Calculated properties

compound, symmetry, system, functional, formation energy [eV]
Sc6AsS5, C2/m, "v_{As}⁰, μ_As at the As-rich limit", r2SCAN, 3.40
BaCaGa4O8, Imm2, "neutral Ca vacancy, Ca-rich", r2SCAN, 10.54
BaW2TeO9, P2_1, "v_{Te}⁰, μ_Te at the Te-rich limit", r2SCAN, 5.26
clinopyroxene magnesium metagermanate, -, "v_{O}⁰, 8f site at (0.12, 0.26, 0.12), O-rich conditions", r2SCAN, 3.73